First-principles data

1. FrZnI3 [Cmc2_1, #36], (010) facet, t_film = 14.7 Å: r2SCAN meta-GGA ionization potential (IP) 6.19 eV
2. KLiTe [P4/nmm, #129]: DFT (PBEsol) average electron effective mass 0.24 mₑ
3. TiAuZnGa [P-1, #2]: BEEF-vdW electronic DOS in a window of about ±0.4 eV centered on the Fermi energy 0.662 states/eV per atom
4. MoInO4 [Cmmm, #65], (010) facet, t_film = 10.2 Å: DFT (PBEsol) (remark: doubtful: the cell isn't fully relaxed) max. atomic spin moment m_s 0.618 Bohr magnetons